Crystal; Space group; System; Method; Result
TiNbInC; P-6m2; Pb substituting for In (next to 6 In and 6 Nb), 1 in 8; LDA; electronic density of states near the Fermi level (within about 0.4 eV) 0.401 states/eV per atom
Co₇Mn; R3̄m; -; PBE; "electronic density of states near the Fermi level (within about 0.4 eV) 1.338 states/eV per atom; spin polarization P close to the Fermi level -56.37 %; maximum atom-resolved spin moment 2.738 μB"